film of SiO$_{2}$ on (110) Si$_{0.75}$Ge$_{0.25}$ fully strained to Si, model's only Si atom bonded to two O, one H and one Si in the Si0.75Ge0.25 in a stack | PBEsol on HSE06 geometries (remark: atoms' shifts narrowly missed their lab check; one small model of the interface; the frozen core made Si's shifts 12% too large in test molecules) | initial-state Si 2p binding-energy shift (relative to the mean line inside the Si0.75Ge0.25): 0.51 eV
crystalline Si(001) with a nitrided SiO$_{2}$ overlayer, model's only Si atom bonded to two N, one O and one Si in the Si in a stack | PBEsol on HSE06 geometries (remark: atoms' shifts narrowly missed their lab check; one small model of the interface; the frozen core made Si's shifts 12% too large in test molecules) | initial-state Si 2p binding-energy shift (relative to the mean line inside the Si): 1.50 eV